1. Mg₂Sn₂STe₃ (Pmmm), +4.5% (001) biaxial strain: GGA-PBEsol density of electronic states g(E) within roughly 0.2 eV on either side of the Fermi level 0.086 states/eV per atom, energy relative to the unstrained structure 29.88 meV/atom, average in-plane stress (σ_xx + σ_yy)/2 (tensile > 0) 3.803 GPa
2. FeRu (P4/mmm), [100] axis strained by +1%, remaining dimensions unchanged: PW91+SOC (remark: doubtful) density of electronic states g(E) within roughly 0.2 eV on either side of the Fermi level 1.353 states/eV per atom, average band velocity magnitude at E_F 4.395 10⁵ m/s